Computed values

| Crystal | Case | Method | Remark | Switching barrier, polar → reversed form [meV per 5-atom cell] | Switching barrier back from the reversed form [meV per 5-atom cell] |
|---|---|---|---|---|---|
| α-In2Se3-type monolayer of AlGaS2Se with S-Al-Se-Ga-S stacking from the bottom | polar form with its fourfold metal at the bottom, uniform polarization reversal at fixed lattice | PBEsol | not checked against measurements | 1.51 | 401.22 |